DFT results

Within optB86b-vdW on r2SCAN geometries, vacancy-mediated migration of Hf in Ru2Al3 [I4/mmm] (on Al's site, paired with a vacancy of Al) (remark: the same calculation in r2SCAN missed its lab check; a lower, disordered structure isn't counted; an upper bound) is found to have an extrinsic diffusion activation energy (fixed vacancy concentration) of 1.33 eV.
Vacancy-mediated migration of Ni in RhAl [Pm-3m] (on Rh's site, paired with a vacancy of Rh) was studied in RPBE on r2SCAN geometries (remark: the same calculation in r2SCAN missed its lab check; an upper bound), where its extrinsic diffusion activation energy (fixed vacancy concentration) equals 3.05 eV.
Within PBEsol on r2SCAN geometries, vacancy-mediated migration of Si in VN [P-6m2] (on N's site, paired with a vacancy of N) (remark: the same calculation in r2SCAN missed its lab check; a structure wasn't relaxed in its final electronic state; an upper bound) is found to have an extrinsic diffusion activation energy (fixed vacancy concentration) of 3.12 eV.
Vacancy-mediated migration of Ir in TaN [P-62m] (on Ta's site, paired with a vacancy of Ta) was studied in DFT-r2SCAN (remark: this method missed its lab check; may not be converged with the cell's size), where its extrinsic diffusion activation energy (fixed vacancy concentration) equals 3.44 eV.
Within PBEsol on r2SCAN geometries, vacancy-mediated migration of Au in NiSi2 [Fm-3m] (on Si's site, paired with a vacancy of Si) (remark: the same calculation in r2SCAN missed its lab check) is found to have an extrinsic diffusion activation energy (fixed vacancy concentration) of 1.58 eV.
Within PBEsol on r2SCAN geometries, N-vacancy-assisted migration of N-site Cd in TiAlN2 [I4_1/amd] (an ordered alloy) (remark: the same calculation in r2SCAN missed its lab check) is found to have an extrinsic diffusion activation energy (fixed vacancy concentration) of 2.35 eV.
Within optB86b-vdW on r2SCAN geometries, vacancy-mediated migration of In in Ta2C [P-3m1] (on Ta's site, paired with a vacancy of Ta) (remark: the same calculation in r2SCAN missed its lab check) is found to have an extrinsic diffusion activation energy (fixed vacancy concentration) of 2.84 eV.
Within RPBE on r2SCAN geometries, vacancy-mediated migration of In in Ni2Si [Pnma] (on Ni's site, paired with a vacancy of Ni, axes b < a < c) (remark: the same calculation in r2SCAN missed its lab check) is found to have an extrinsic diffusion activation energy (fixed vacancy concentration) of 0.86 eV.